First-principles data

Task: estimate the DFT code (r2SCAN) result for SiC (polytype 4H, dopant Al, dopant concentration 10^18/cm³, growth temp. 1400 °C, anion share 1) (remark: an upper limit).
Answer: compensating charge density (log10 of the value in cm⁻³) 12

Task: estimate the HSE06 defect energies in mass action result for WS2, doped with 10^19 cm⁻³ Ta, grown at 900 °C with anion share 0 (remark: an upper limit).
Answer: compensating charge density (log10 of the value in cm⁻³) 12

Task: estimate the DFT code (r2SCAN) result for CuGaO2 containing 10^20.48 Mg atoms/cm³, grown at 870 °C, anion richness 0.57 (0 = anion-poor, 1 = anion-rich) and copper share 1.
Answer: compensating charge density (log10 of the value in cm⁻³) 14.15

Task: estimate the VASP (PBEsol) result for a crystal of GeO2 with aluminum doping of 10^15.2 per cm³, thermally annealed at 950 °C following 950 °C growth at anion share 1 under hydrogen at 10^−1 bar (remark: hydrogen from H2 or its compound with the anion, whichever gives it the lower chemical potential; an upper limit).
Answer: compensating charge density (log10 of the value in cm⁻³) 12

Task: estimate the HSE (33% exact exchange) defect energies in mass action result for SnSe, doped with 10^15.3 cm⁻³ K, grown at 320 °C with anion share 1 (remark: an upper limit).
Answer: compensating charge density (log10 of the value in cm⁻³) 12

Task: estimate the DFT code (r2SCAN) result for N-doped Cu2O (10^15 cm⁻³) grown at 670 °C with an anion share of 1.
Answer: compensating charge density (log10 of the value in cm⁻³) 14.43

Task: estimate the DFT code (r2SCAN) result for as-grown Ge:Ga (Ga concentration 10^20.07 cm⁻³, growth at 700 °C) (remark: an upper limit).
Answer: compensating charge density (log10 of the value in cm⁻³) 12

Q: What does VASP (PBEsol with hybrid band edges) give for Nb-doped WSe2 (10^20.7 cm⁻³) grown at 900 °C with an anion share of 0.5 (remark: an upper limit)?
A: The compensating charge density (log10 of the value in cm⁻³) is 12.

Task: estimate the DFT code (r2SCAN) result for P-doped ZnTe (10^17.8 cm⁻³) grown at 900 °C with an anion share of 0.35 (remark: an upper limit).
Answer: compensating charge density (log10 of the value in cm⁻³) 12

Q: What does HSE (33% exact exchange) defect energies in mass action give for Tl-doped SnS (10^17.7 cm⁻³) grown at 360 °C with an anion share of 1 (remark: an upper limit)?
A: The compensating charge density (log10 of the value in cm⁻³) is 12.